Task: estimate the r2SCAN meta-GGA result for Ti₄IrPd intermetallic in No. 123.
Answer: absorption of a small sphere in water (400 to 700 nm) 13 μm²/μm³ and absorption of a small sphere in water (700 to 1350 nm) 3.9 μm²/μm³

Task: estimate the r2SCAN+rVV10 result for NbSe₂ICl in No. 2.
Answer: quadrupole coupling size (I) 692 MHz, highest NQR line (I) 193 MHz, field gradient Vzz (Cl) 11.8 ×10²¹ V/m², field gradient's asymmetry (Cl) 0.85, quadrupole coupling size (Cl) 23.3 MHz and highest NQR line (Cl) 13.0 MHz

Task: estimate the r2SCAN+rVV10 result for BaPdPtBi₂ intermetallic in No. 11.
Answer: permittivity at 633 nm (ε1) -2.9 and permittivity at 633 nm (ε2) 10

Task: estimate the r2SCAN meta-GGA result for Pd6CuAl in P4/mmm.
Answer: reflectance (450 nm) 58 %, reflectance (550 nm) 65 %, reflectance (633 nm) 66 % and reflectance (650 nm) 66 %

Task: estimate the r2SCAN+U result for BiNiB₃O₇ in No. 39.
Answer: Neel temperature 14 K, mean field temperature 20 K, Curie Weiss temperature -20 K, magnon bandwidth 5.2 meV, fastest magnon speed 3.4 km/s and slowest magnon speed 1.8 km/s

Task: estimate the r2SCAN meta-GGA result for indium ruthenium oxide (In₂Ru₂O₇) in No. 227.
Answer: electron density of states mass 4.7 m_e, effective density of conduction states at 300 K 2.5e+20 per cm³, distance to the next conduction band of its spin 0.07 eV, hole mass 1.5 m_e, hole density of states mass 1.6 m_e and effective density of valence states at 300 K 5.1e+19 per cm³

Task: estimate the r2SCAN+U+rVV10 result for C₄H₁₄Br₂N₂NiO₆ in No. 14.
Answer: bulk over shear modulus 2.12, longitudinal sound speed 4.28 km/s, transverse sound speed 2.30 km/s, mean sound speed 2.57 km/s, Debye temperature 360 K and minimum lattice thermal conductivity 1.1 W/(m K)

Task: estimate the r2SCAN meta-GGA result for Hf₄TiIn₃ intermetallic in No. 123.
Answer: elastic constant (C11) 192 GPa, elastic constant (C12) 45.7 GPa, elastic constant (C13) 87.2 GPa, elastic constant (C33) 142 GPa, elastic constant (C44) 79.3 GPa and elastic constant (C66) 20.0 GPa